Simulation summary

Compound  Space group  Case  Functional  Result
KAg2PSe4  I-42m, #121  antimony substitutional on phosphorus (Sb_P), on 1 of 4 sublattice sites  r2SCAN meta-GGA  lattice constant a 7.015 Å; lattice constant c 8.714 Å; mean distance from the doped site to its 4 nearest neighbours 2.489 Å; change in volume per atom 2.786 %
MnCuGa  P-62m, #189  germanium substitutional on gallium (Ge_Ga), on 1 of 9 sublattice sites  DFT (PBEsol)  lattice constant a 6.973 Å; lattice constant c 2.715 Å; mean distance from the doped site to its 12 nearest neighbours 2.635 Å; change in volume per atom -0.178 %
Si5Ge4Sn  Cm  -  r2SCAN meta-GGA  lattice constant a 13.19 Å; lattice constant b 3.983 Å; lattice constant c 9.768 Å
Ta5W4Zn  -  (101)-cut slab, approximately 13 Å thick, {510} in cubic notation  DFT (PBEsol)  lattice constant a 3.235 Å; lattice constant b 15.97 Å; mean distance to the nearest neighbour 2.700 Å; height between the outermost atoms 11.60 Å